Calculated properties

* CdSnMg2S4 (C2/m): GGA-PBEsol hole mass (harmonic mean over directions) 0.580 m_e, shear modulus (Hill average) 38.84 GPa, Young's modulus (Hill average) 99.17 GPa, Poisson's ratio (Hill average) 0.277, longitudinal speed of sound in a polycrystal 5.405 km/s
* θ-Al2O3 (C2/m), [100], [010] shear strain component = +1.12%: GGA-PBEsol theoretical band gap 4.5 eV; vs lab value: unstrained Al2O3 (θ, C2/m): band gap = 7.4 eV